* orthorhombic TiSi [Pnma], tungsten dopant on a silicon site: optB86b-vdW on r²SCAN geometries (remark: not checked against measurements) solution energy (against bulk W and bulk Si) 3.18 eV
* HfC [Fm-3m], Fe on C's site, rich limits set by the pure elements or spontaneous vacancies, ignoring other compounds: optB86b-vdW on r²SCAN geometries (remark: not checked against measurements) solution energy (Hf-rich, Fe from bulk Fe) 4.34 eV, solution energy (C-rich, Fe from bulk Fe) 5.75 eV
* orthorhombic ZrSi2 [Cmcm], B trapped at a vacancy of Zr, B next to 3 Si and 1 Zr, host Si displaced off the lattice sites, including the vacancy's formation, B taken from B2H6 with release of H2, removed Zr referred to the pure element: r²SCAN+rVV10 on rescaled r²SCAN geometries (remark: not checked against measurements) solution energy (without zero-point energy) 4.70 eV, solution energy (with zero-point energy from r2SCAN) 4.35 eV
* an extra W atom in amorphous GeSe, charge +2, Fermi level at mid-gap, mean over cells' lowest sites: r²SCAN+rVV10 on r²SCAN geometries (remark: not checked against measurements; a learned potential made the glass; charge or spin leaves the guest in some cells; an electronic state is unsure) solution energy (against bulk W) 1.57 eV, solution energy (against a free W atom) -6.79 eV